Computed values

Q: What does r²SCAN with semicore states give for a Ga atom (bonded to 4 O at 1.81 to 1.89 Å) in non-crystalline In-Ga oxide of metal composition In:Ga = 1:1 (defect-free, quenched sample 5) (remark: such values missed their lab check; a learned potential made the glass)?
A: The nuclear quadrupole coupling constant C_Q of ⁷¹Ga is 22.9 MHz.

Q: What does LAK on r²SCAN geometries give for a Ga atom (bonded to 5 O; 3.54 Å from the defect) at an O vacancy (charge +2; the missing O was bonded to 3 Ga; nearest metals Ga at 1.9 Å, Ga at 2.2 Å, Ga at 2.3 Å, Ga at 3.0 Å and Ga at 3.5 Å) in non-crystalline Ga-Zn oxide of metal composition Ga:Zn = 5:1 (remark: such values missed their lab check; a learned potential made the glass)?
A: The nuclear quadrupole coupling constant C_Q of ⁷¹Ga is -14.5 MHz.

Task: estimate the LAK on r²SCAN geometries result for a Ga atom (bonded to 4 O; 3.33 Å from the defect) at an O vacancy holding two H (charge +2; as one H on metal and a hydroxyl; the missing O was bonded to 2 In and 1 Ga; nearest metals Ga at 1.9 Å, In at 2.3 Å, In at 2.4 Å, In at 3.4 Å and Ga at 3.5 Å) in non-crystalline In-Ga oxide of metal composition In:Ga = 1:2 (remark: such values missed their lab check; a learned potential made the glass; includes a lasting rearrangement of the glass).
Answer: nuclear quadrupole coupling constant C_Q of ⁷¹Ga 3.2 MHz

Q: What does HSE06 on r²SCAN geometries give for a Ga atom (bonded to 4 O; 4.00 Å from the defect) at interstitial H (charge -1; as H on metal; nearest metals Zn at 1.6 Å, Zn at 1.8 Å, Zn at 3.0 Å, Zn at 3.6 Å and Ga at 3.7 Å) in amorphous In-Ga-Zn oxide (In:Ga:Zn = 3:1:2) (remark: such values missed their lab check; a learned potential made the glass; usually not the lowest form at this charge; includes a lasting rearrangement of the glass)?
A: The nuclear quadrupole coupling constant C_Q of ⁷¹Ga is -15.4 MHz.

Task: estimate the DFT (r2SCAN) result for a Ga atom (bonded to 4 O; 3.31 Å from the defect) at an O vacancy (charge 0; the missing O was bonded to 2 Ga and 1 Zn; nearest metals Ga at 1.4 Å, Ga at 1.6 Å, Zn at 2.4 Å, Ga at 3.1 Å and Ga at 3.3 Å) in amorphous Ga-Zn oxide (Ga:Zn = 2:1) (remark: such values missed their lab check; a learned potential made the glass).
Answer: nuclear quadrupole coupling constant C_Q of ⁷¹Ga -15.9 MHz and η (EFG) 0.30

Task: estimate the LAK on r²SCAN geometries result for a Ga atom (bonded to 4 O at 1.81 to 1.90 Å) in amorphous mixed oxide of indium, gallium and zinc in the atomic proportions 2:1:3 (defect-free, quenched sample 5) (remark: such values missed their lab check; a learned potential made the glass).
Answer: nuclear quadrupole coupling constant C_Q of ⁷¹Ga 19.2 MHz

Q: What does HSE06 on r²SCAN geometries give for a Ga atom (neighbours O at 1.83, 1.85 and 1.87 Å; H at 1.52 Å; nearest metal Ga at 2.83 Å; 1.52 Å from the defect) at an O vacancy holding two H (charge 0; as two H on metals; the missing O was bonded to 3 Ga; nearest metals Ga at 1.9 Å, Ga at 1.9 Å, Ga at 2.1 Å, Ga at 3.1 Å and Ga at 3.6 Å) in non-crystalline In-Ga oxide of metal composition In:Ga = 1:5 (remark: such values missed their lab check; a learned potential made the glass)?
A: The nuclear quadrupole coupling constant C_Q of ⁷¹Ga is -31.4 MHz and the η (EFG) is 0.67.

Q: What does LAK on r²SCAN geometries give for a Ga atom (bonded to 5 O; 2.75 Å from the defect) at an O vacancy holding two H (charge +2; as one H on metal and a hydroxyl; the missing O was bonded to 4 Zn; nearest metals Zn at 1.9 Å, Zn at 2.0 Å, Zn at 2.4 Å, Zn at 2.7 Å and Zn at 3.5 Å) in non-crystalline Ga-Zn oxide of metal composition Ga:Zn = 1:5 (remark: such values missed their lab check; a learned potential made the glass)?
A: The nuclear quadrupole coupling constant C_Q of ⁷¹Ga is 14.9 MHz.

Q: What does HSE06 on r²SCAN geometries give for a Ga atom (bonded to 4 O; 3.88 Å from the defect) at an O vacancy (charge 0; the missing O was bonded to 1 Ga and 2 Zn; nearest metals Zn at 1.4 Å, Ga at 1.7 Å, Zn at 1.9 Å, Ga at 3.1 Å and Ga at 3.4 Å) in non-crystalline Ga-Zn oxide of metal composition Ga:Zn = 1:1 (remark: such values missed their lab check; a learned potential made the glass)?
A: The nuclear quadrupole coupling constant C_Q of ⁷¹Ga is 14.4 MHz.

Task: estimate the HSE06 on r²SCAN geometries result for a Ga atom (bonded to 5 O; to 4 O without the defect; 3.73 Å from the defect) at interstitial H (charge +1; as a hydroxyl; nearest metals Ga at 2.5 Å, Ga at 2.6 Å, Ga at 2.6 Å, Zn at 2.7 Å and In at 2.8 Å) in amorphous mixed oxide of indium, gallium and zinc in the atomic proportions 2:3:1 (remark: such values missed their lab check; a learned potential made the glass).
Answer: nuclear quadrupole coupling constant C_Q of ⁷¹Ga -21.9 MHz

Task: estimate the LAK on r²SCAN geometries result for a Ga atom (bonded to 4 O; 3.34 Å from the defect) (the lower in coupling of 2 such) at an O vacancy (charge +2; the missing O was bonded to 2 In and 1 Ga; nearest metals In at 2.3 Å, In at 2.3 Å, Ga at 3.2 Å, Ga at 3.3 Å and Ga at 3.3 Å) in amorphous In-Ga-Zn oxide (In:Ga:Zn = 1:1:2) (remark: such values missed their lab check; a learned potential made the glass; includes a lasting rearrangement of the glass).
Answer: nuclear quadrupole coupling constant C_Q of ⁷¹Ga 12.9 MHz

Task: estimate the HSE06 on r²SCAN geometries result for a Ga atom (bonded to 4 O; 3.57 Å from the defect) at an O vacancy (charge +2; the missing O was bonded to 3 In; nearest metals In at 2.5 Å, In at 2.6 Å, In at 2.9 Å, Ga at 3.1 Å and In at 3.2 Å) in non-crystalline In-Ga oxide of metal composition In:Ga = 3:1 (remark: such values missed their lab check; a learned potential made the glass; includes a lasting rearrangement of the glass).
Answer: nuclear quadrupole coupling constant C_Q of ⁷¹Ga -22.2 MHz